Crystal & Space group & System & Method & Result \\
\hline
LiTaCoAl & F-43m & (110) surface plane, thickness t = 16.6 Å & DFT (LDA) & work function φ 3.62 eV \\
WSi & P4/nmm & - & DFT-PBEsol & density of states within about 0.4 eV of the Fermi energy 0.277 states/eV per atom \\